Simulation summary

r2SCAN-D4//ωB97X-D3(BJ) gives the gas-phase ion-pair formation e⁻ + SiCpH2 → SiCpH⁺ + H⁻ + e⁻ (remark: not checked against measurements) a thermochemical reaction threshold ΔE(0 K) of 8.90 eV. transition-state theory with Eckart tunneling on ωB97M-V//ωB97X-D3(BJ) predicts that the gas-phase reaction WF6 + SiH3OSiOSiH3 → W(SiF(OSiH3)2)F5 (second reactant: a molecular model of a twofold Si, which is a silylene; surface modeled: silica) (remark: not checked against measurements) has a log₁₀ of the rate coefficient in cm³ molecule⁻¹ s⁻¹ at 100 °C in the high-pressure limit of -16.4, a log₁₀ of the rate coefficient in cm³ molecule⁻¹ s⁻¹ at 200 °C in the high-pressure limit of -16.1, a log₁₀ of the rate coefficient in cm³ molecule⁻¹ s⁻¹ at 300 °C in the high-pressure limit of -16.0 and a log₁₀ of the rate coefficient in cm³ molecule⁻¹ s⁻¹ at 400 °C in the high-pressure limit of -15.8. DFT (r2SCAN) predicts that an O atom (bonded to 2 In and 1 Ga; 3.21 Å from the defect) at an O vacancy (charge 0; the missing O was bonded to 1 In and 2 Ga; nearest metals Ga at 1.5 Å, Ga at 1.7 Å, In at 2.4 Å, In at 3.2 Å and Ga at 3.6 Å) in a-InGaZnO4 obtained at a quenching rate of 3 K ps⁻¹ (remark: such values missed their lab check; a learned potential made the glass) has a ¹⁷O quadrupolar coupling constant C_Q of 5.75 MHz and a η (EFG) of 0.04. DFT (r2SCAN) gives the 14 Zn atoms in amorphous In-Ga-Zn-O (In:Ga:Zn = 2:2:1) (defect-free, quenched sample 6) (remark: not checked against measurements; a learned potential made the glass) an rms deviation of per-atom initial-state Zn 1s shifts from their mean of 0.32 eV, a minimum initial-state Zn 1s binding energy shift relative to the mean of -0.57 eV and a largest upward shift of the Zn 1s core-level binding energy from its site-averaged value (initial-state model) of 0.53 eV. HSE06 on r2SCAN geometries predicts that cobalt interstitial in amorphous HfSiO4 (charge +3, Fermi level at mid-gap, mean over cells' lowest sites) (remark: not checked against measurements; a learned potential made the glass) has a solution energy relative to a free Co atom of -1.32 eV. DFT (r2SCAN) gives an unsupported (111) film with a thickness of 3.99 nm, made of cubic cobalt disilicide (CoSi2) in Fm-3m (39 atomic layers, both faces Si-terminated and cut 0.77 Å above the next Co layer) a density of states at the Fermi level of 0.391 states/(eV atom). transition-state theory on ωB97M-V//r2SCAN+rVV10 predicts that HfCl4 adsorbed on a full inhibitor layer of ethanol (bound by EtOH + OH* → C2H5O* + H2O; 5.4 per nm²), less one molecule per cell, on a-Al2O3 with an OH site density of 7.2 sites/nm² (1.11 nm² cell, gas at 10 Pa) (remark: not checked against measurements; one patch of a glass that a learned potential made; the slab has a lower form; with estimated vibrations) has a log10 θ_mol,eq (fractional, non-reactive) at 250 °C of 0.0. DFT (r2SCAN) gives an O atom (neighbours Zn at 1.91 Å (which has 3 O), Ga at 1.93 Å (4 O), Zn at 1.99 Å (4 O), Zn at 2.17 Å (4 O); 2.67 Å from the defect) at an O vacancy (charge 0; the missing O was bonded to 1 Ga and 3 Zn; nearest metals Zn at 1.5 Å, Ga at 1.5 Å, Zn at 2.0 Å, Zn at 2.3 Å and Zn at 3.4 Å) in amorphous In-Ga-Zn-O (In:Ga:Zn = 1:3:6) (remark: not checked against measurements; a learned potential made the glass; with the core hole its sign may differ) a ΔE_B(O 1s, initial state) with respect to the pristine-film O average of 0.32 eV and an O 1s binding energy shift without final-state effects, relative to the same atom in the absence of the defect of 0.48 eV.